First-principles data

formula; symmetry; case; expt.; theory; remark; computed energy gap [eV]
NaCl-type InSe; -; +1.5% biaxial strain in the (001) plane; unstrained InSe (phase not stated): band gap = 1.23 eV (single crystal, 298 K, indirect); TPSS; -; 0.00
monoclinic Bi3In4S12Sb; Pm, #6; -; -; HSE; -; 2.20
cubic AlCoPtZr; F-43m, #216; -; -; PBEsol+DMFT; not the ground state; 0.00
cubic AlC2GaTi6; Fm-3m, #225; -; -; HSEsol; -; 0.00